DFT results

Zn2SiO4 phase III, lithium incorporated on the zinc sublattice
functional: r2SCAN with HSE06 band edges
remark: further charges may be stable
transition level above valence band (0/-1): 1.49 eV
transition level below conduction band (0/-1): 3.22 eV

Al2 Ba1 Te4 [P4/nbm, tetragonal], nickel incorporated on the aluminum sublattice, site 2c at 0.75 0.25 0, in the growth that favours it most
functional: r2SCAN+rVV10 with HSE06 band edges
formation energy with Fermi level at valence band top (charge +3): 1.99 eV
formation energy with Fermi level at valence band top (charge +2): 1.38 eV
formation energy with Fermi level at valence band top (charge +1): 1.00 eV
formation energy with Fermi level at valence band top (charge 0): 1.28 eV
formation energy with Fermi level at valence band top (charge -1): 2.33 eV
formation energy with Fermi level at valence band top (charge -2): 4.68 eV

Cu2 Hf1 Se1 Te2 [C2/m, monoclinic], tellurium vacancy, site 4i at 0.42 0 0.63
functional: r2SCAN with HSE06 band edges
transition level above valence band (+2/0): 0.15 eV
transition level below conduction band (+2/0): 0.74 eV

B6 Ca2 O11 [P21/c, monoclinic], boron vacancy, site 4e at 0.2 0.24 0.31
functional: r2SCAN with HSE06 band edges
remark: further charges may be stable
emission width at 300 K (electron capture at charge -2): 1.01 eV

Cu3 La3 Sb4 [I-43d, cubic], native copper interstitial, in the growth that favours it most
functional: r2SCAN with HSE06 band edges
formation energy with Fermi level in mid gap: 1.28 eV

Ga2 P4 Sr3 [C2/c, monoclinic], oxygen incorporated on the phosphorus sublattice, site 8f at 0.16 0.08 0.58
functional: hybrid DFT (HSE06)
transition level above valence band (+1/0): 1.12 eV
transition level below conduction band (+1/0): 0.66 eV
transition level above valence band (0/-1): 1.14 eV
transition level below conduction band (0/-1): 0.64 eV

Er2 Hf1 S5 [Pnma, orthorhombic], niobium incorporated on the hafnium sublattice
functional: r2SCAN with HSE06 band edges
remark: 4f levels left out
transition level above valence band (+1/0): 1.29 eV
transition level below conduction band (+1/0): 0.79 eV

Al7 N8 Y1 [Cm, monoclinic], carbon incorporated on the nitrogen sublattice, site 2a at 0.7 0 0.01, in the growth that favours it most
functional: r2SCAN with HSE06 band edges
remark: further charges may be stable
formation energy with Fermi level in mid gap: 0.76 eV

Mn1 N3 Sr3(10-10) slab [P63/m, hexagonal], Sr termination above N and Sr
functional: DFT (r2SCAN)
moment within spheres of topmost atoms (Mn): 0.84 μB

S2 Sn1 [Fd-3m, cubic], neodymium incorporated on the tin sublattice
functional: hybrid DFT (HSE06)
remark: 4f levels left out
transition level above valence band (+1/-1): 0.60 eV
transition level below conduction band (+1/-1): 1.47 eV

4H-SiC [P63mc, hexagonal], barium incorporated on the silicon sublattice, site 2a at 0 0 0, in the growth that favours it most
functional: r2SCAN with HSE06 band edges
formation energy with Fermi level in mid gap: 9.55 eV

SbPS4 [P-1], S vacancy, site 2i at 0.2 0.87 0.75, in the growth that favours it most
functional: r2SCAN+rVV10 with HSE06 band edges
remark: further charges may be stable
formation energy with Fermi level in mid gap: 0.99 eV

CdZn4Se5 [R3m], Zn migration by the vacancy mechanism, charge: 2, path: the easiest
functional: HSE06 on a learned potential's paths
migration barrier: 1.28 eV

baddeleyite-type HfO2, gold incorporated on the hafnium sublattice
functional: r2SCAN with HSE06 band edges
unpaired electrons (charge +1): 0.00
unpaired electrons (charge -1): 0.00
unpaired electrons (charge -2): 1
unpaired electrons (charge -3): 0.00

Bi1 S3 Sc1(10-1) slab [P21/m, monoclinic], S termination above ScS
functional: r2SCAN+rVV10
surface energy: 0.45 J/m2

Cd2 Mg2 Se1 Te3(100) slab [C2, monoclinic], Mg (out of MgCd) termination above TeSe, MgCd and 2 Te, from the bulk band edges
functional: hybrid DFT (HSE06)
ionization energy: 7.15 eV